Calculated properties

Task: estimate the HSE06 ΔSCF result for an O atom (bonded to 3 Hf at 2.01 to 2.15 Å; 1.7 Å from the defect's centre; 0.8 Å into the amorphous HfO2 from the SiO2/HfO2 interface nearest the channel's upper face) at an O vacancy (charge +2; 0.6 Å into the amorphous SiO2 from the SiO2/HfO2 interface nearest the channel's upper face) in a stack of HfO2/SiO2/Si(110) (remark: atoms' shifts narrowly missed their lab check; one small model of the interface; includes a wider rearrangement of the stack).
Answer: E_B(O 1s, with defect) − E_B(O 1s, same atom without defect) 1.04 eV

Q: What does HSE06 ΔSCF on r2SCAN+rVV10 geometries give for an O atom (in C4H10AlO4; bonded to 2 O) of the adsorbed product of the step O-AlMe(OiPr)* + O3 → O-Al(OiPr)(OOOMe)* (earlier: AlMe2(OiPr) monomer binds at O-H and loses Me as CH4) on hydroxylated α-Al2O3(0001) surface with 15.3 bridging OH groups per nm² (areal coverage of 0.73 per square nanometer) (remark: not checked against measurements; the product may have lower forms; less sure, as electrons probably drifted into a level that the hole pulls down)?
A: The O 1s XPS binding-energy shift relative to O bonded to 2 O in O3 gas is -8.68 eV.

Q: What does r2SCAN ΔSCF on HSE06 geometries give for an O atom (bonded to 1 Si at 1.60 Å and 2 Hf at 2.24 to 2.27 Å; 3.6 Å from the defect's centre; at the interface) at interstitial H (charge +1; 3.3 Å into the amorphous SiO2 from the interface) in a stack of monoclinic HfO2(001) on amorphous SiO2 (remark: atoms' shifts narrowly missed their lab check; one small model of the interface)?
A: The E_B(O 1s, with defect) − E_B(O 1s, same atom without defect) is 0.83 eV.

Task: estimate the PBEsol ΔSCF on HSE06 geometries result for an O atom (bonded to 1 Ge at 1.65 Å; 0.0 Å from the defect's centre; 5.1 Å into the amorphous GeO2 from the interface) at an O dangling bond (backed by one Ge) (charge -1; 5.1 Å into the amorphous GeO2 from the interface) in a stack of Ge(001) with an overlayer of GeO2 (remark: atoms' shifts narrowly missed their lab check; one small model of the interface).
Answer: core-level shift (CLS) of O 1s from its mean binding energy inside the pristine (defect-free) amorphous GeO2 -3.70 eV, O 1s initial-state shift with respect to the average binding energy in the interior of the amorphous GeO2 without the defect -3.27 eV and final-state relaxation component of the oxygen 1s photoemission shift from the average line inside the amorphous GeO2 before the defect is introduced -0.43 eV